First-principles data

| Compound | Symmetry | Case | Functional | Remark | Result |
|---|---|---|---|---|---|
| w-aluminum nitride | - | Al-site Au, charge +1, spin 3/2, about C3v symmetry, nucleus: Al with 4 N at 1.87 to 1.91 Å, 3.15 Å from the atom with the most spin, mean of 3 alike | r²SCAN on HSE06 geometries | the isotropic part lacks core polarization | isotropic hyperfine parameter a for ²⁷Al -3.20 MHz; ²⁷Al anisotropic hyperfine constant b (A∥ = a + 2b) 0.47 MHz |
| migration of Sn atoms through the bulk molybdenum lattice | - | - | RPBE | the same calculation in r2SCAN missed its lab check | Sn_Mo–V_Mo pair migration barrier 1.58 eV |
| alpha-alumina | - | Al-site Co, charge -1, spin 3/2, about C3 symmetry, nucleus: Al with 6 O at 1.81 to 1.98 Å, 3.57 Å from the atom with the most spin, mean of 3 alike | PBEsol on HSE06 geometries | the isotropic part lacks core polarization | isotropic hyperfine parameter a for ²⁷Al 0.92 MHz; ²⁷Al anisotropic hyperfine constant b (A∥ = a + 2b) 0.43 MHz |
| zincblende gallium arsenide | F-43m | vacancy–Zn defect pair (V_Ga–Zn_Ga), net spin 2 μB at charge 0 and 1 μB at charge -1 | HISS | the same atoms are lower as another defect; it has rearranged away from the named sites; such values missed their lab check | Franck–Condon relaxation energy in charge state 0 after a vertical transition from charge state -1 0.62 eV; Franck–Condon relaxation energy in charge state -1 after a vertical transition from charge state 0 0.70 eV |
| VN (vanadium nitride) | P-6m2 | Li in solid solution, rich limits set by the pure elements or spontaneous vacancies, ignoring other compounds | r2SCAN meta-GGA | not checked against measurements; this route is in doubt | equilibrium activation energy for diffusion by the interstitial mechanism, relative to its most stable site (V-rich limit) 3.83 eV; equilibrium activation energy for diffusion by the interstitial mechanism, relative to its most stable site (N-rich limit) 6.54 eV |
| BaTiO3 (perovskite, 8 f.u.) with 1 La-for-Ba and 1 Na-for-Ba substitutions | - | lowest arrangement found, stress-free, space group Cm, pseudocubic axes a ≤ b ≤ c, single domain at 0 K and fixed strain | DFT (PBEsol) | the same calculation in r2SCAN+rVV10 missed its lab check; functionals disagree over twofold along one direction; the cell is polar, so this may be a frozen ferroelectric's response | average static permittivity ⟨ε_s⟩ 99.2; static dielectric constant ε_0 in the a direction 130; ε_b(0) 83.7; c-axis static dielectric constant 83.7 |
| gas-phase N2H4 addition to Mo((CH3)3CN)2(N(CH3)2)2 forming Mo((CH3)3CNH)((CH3)3CN)(N(CH3)2)2(NH2NH) | - | - | PBE0-D3(BJ)//ωB97X-D3(BJ) | not checked against measurements | enthalpy barrier at 298 K with respect to the free reactants on the singlet potential energy surface 88.9 kJ/mol |
| protonolysis reaction RhF6 + HN(CH3)2 → Rh(N(CH3)2)F5 + HF in the gas phase | - | - | PW6B95-D3(BJ)//ωB97X-D3(BJ) | the same calculation in ωB97M-V missed its lab check on activation energies; spin-contaminated | enthalpy of the doublet transition state relative to the separated reactants at 298 K -119.2 kJ/mol |
| solid Fe(C11H19Si)2 (C11H19Si has SMILES CC(C)(C)[Si](C)(C)[c-]1cccc1) | - | molecular crystal, space group Pbcn, 4 formula units per primitive cell | PBE0-D4//rev-vdW-DF2 | the same calculation in rev-vdW-DF2 missed its lab check on differences between like compounds | static-lattice sublimation energy 115.4 kJ/mol; molar enthalpy of sublimation at T = 298 K, taken as the electronic sublimation energy minus 2RT 110.4 kJ/mol; D4 dispersion contribution to the static sublimation energy 138.4 kJ/mol |
| TaC (tantalum carbide) | Fm-3m | self-supporting film (orientation (100), thickness 0.67 nm), 3 atomic layers, 300 K, current along [011] | RPBE on rescaled r²SCAN geometries | not checked against measurements | Sharvin conductance per width G_Sh/W at a Fermi-level offset of -0.2 eV 7.87 G₀/nm; Sharvin conductance per width G_Sh/W at a Fermi-level offset of -0.1 eV 8.27 G₀/nm; Sharvin conductance per width G_Sh/W at a Fermi-level offset of +0.1 eV 8.82 G₀/nm; Sharvin conductance per width G_Sh/W at a Fermi-level offset of +0.2 eV 9.03 G₀/nm |
| zincblende gallium phosphide | - | P-site Sn, in its lowest form at each charge | DD-r²SCAN | the spin is unsure; not checked against measurements | relaxation volume in charge state +1 with the Fermi level at the valence band maximum 16.4 Å³; relaxation volume ΔV_rel of the +1 charge state, Fermi energy at the conduction band edge 13.5 Å³; change in formation energy per unit tensile biaxial strain in the (001) plane for charge state +1 with the Fermi level at the valence band maximum -106 meV/%; strain sensitivity of the defect formation energy under [110] uniaxial tensile stress, signed minimum over orientations (q = +1, Fermi level at VBM) -76 meV/%; max ∂E_form/∂ε for [110] uniaxial stress, tension positive, maximum taken over orientations, charge state q = +1, ε_F = VBM -28 meV/% |
| a free-standing (001) film of 6 cation layers cut from polar orthorhombic (Pca21) Hf0.5Zr0.5O2 | - | polar axis c, Hf and Zr in alternate planes, 1×2 cell, with 2 × (OH⁻ added on the positive face and H⁺ added on the negative face), doped with 1 Ce for Hf per 53 Å² cell, dopants in the middle layers | PBEsol on r²SCAN+rVV10 geometries | not checked against measurements; sensitive to the arrangement of H; its sign can depend on which middle layer the dopants took | doping-induced change in the vacuum level difference (positive polar surface minus negative polar surface) 0.13 eV |